Computed values

According to RPBE on rescaled r²SCAN geometries, a freestanding [001]-oriented nanowire, 1.35 nm in diameter, of CuAl2 (#140) (48 atoms per repeat, as Al32Cu16, 300 K, current along the wire) (remark: not checked against measurements; partly reconstructed from the ideal cut) has a G_ball of 7.09 G₀, a Sharvin conductance per unit cross section G_Sh/A of 0.367 ×10¹⁵ S/m², a ballistic conductance per unit area relative to bulk of 0.325 and an electrical conductivity normalized to the bulk value for the same constant relaxation time of 0.156. At the harmonic transition-state theory on optB88-vdW//rev-vdW-DF2 level, Co(CH3C(O)CHC(CH2)O)* → Co* + CH3C(O)CHC(CH2)O* on the Si-terminated CoSi2(111) surface (remark: the same calculation in rev-vdW-DF2 missed its lab check on barriers; the saddle has no imaginary mode on a rigid slab; the surface itself rearranges; the barrier may be too low, as DFT didn't follow the whole path) shows a log10 of the rate constant of the forward reaction in s⁻¹ at 200 °C of 6.6, a log10 of the rate constant of the forward reaction in s⁻¹ at 300 °C of 7.4, a log10 of the rate constant of the forward reaction in s⁻¹ at 400 °C of 8.1 and a log10 of the reverse rate constant in s⁻¹ at 300 °C, per site at unit coverages of 5.4. According to r2SCAN meta-GGA, P at the (10-13)[1-210] symmetric tilt grain boundary in hcp Ru (1.5 solute atoms per nm²) (remark: this method missed its lab check) has a minimum segregation energy over all sites, relative to the most stable bulk Ru site (negative if bound) of -1.11 eV. According to PBEsol + non-self-consistent spin-orbit coupling on rescaled r²SCAN geometries, PtAl (#198) (remark: not checked against measurements) has a ballistic conductance per cross-sectional area of the bulk crystal for [001] transport at 300 K of 0.198 ×10¹⁵ S/m². At the PBE0-D3(BJ) on r²SCAN+rVV10 geometries level, one Kr atom in amorphous fluorinated silicon oxide (SiOF) with 7 at.% fluorine (simulation cell Si36F8O68) (at one cell's lowest site, centred 2.99 Å from the nearest atom of the undisturbed glass, closest contact Kr to F 3.12 Å) (remark: not checked against measurements; the glass is a bond-switching model) shows a solution energy E_sol (gas-phase reference, negative = bound) of -0.23 eV. According to r²SCAN ΔSCF on r²SCAN+rVV10 geometries, a surface C atom (bonded to 3 H, and to F of the adsorbate; 0.8 Å above the adsorbate-free surface's top heavy atom) beside reacted F2 (split into CH3F (with CH3 from the slab, with no bond to the surface) and F (on Si)) on CH3-terminated α-cristobalite SiO2(101) (4.9 Si-CH3/nm²) (coverage 0.61 per nm²) (remark: its lab check passed, but had no case like this; other products may be lower) has a C 1s core ionization energy (relative to the vacuum level of the surface with no adsorbate, calibrated using one experimental peak) of 291.99 eV. According to optB86b-vdW, a 5-layer stack of MoS2 in AbA BcB CaC AbA CaC stacking (sites lettered from the bottom, anions in capitals) (remark: not checked against measurements) has an out-of-plane distance between the interfacial atomic planes of layers 1 and 2 from the bottom of 3.035 angstrom, an out-of-plane distance between the interfacial atomic planes of layers 2 and 3 from the bottom of 3.034 angstrom, an out-of-plane distance between the interfacial atomic planes of layers 3 and 4 from the bottom of 3.035 angstrom and an out-of-plane distance between the interfacial atomic planes of layers 4 and 5 from the bottom of 3.036 angstrom. According to B2GP-PLYP-D3(BJ)//ωB97X-D3(BJ), gaseous ZrCl4(thf) (name: tetrachloro(tetrahydrofuran)zirconium) (remark: not checked against measurements) has an ionization energy without geometry relaxation of 10.78 eV, an IP_ad of 9.60 eV, an electron affinity (vertical) of 0.58 eV, an adiabatic electron affinity (EA_a) of 1.04 eV and a vertical electron detachment energy of the anion of 1.41 eV.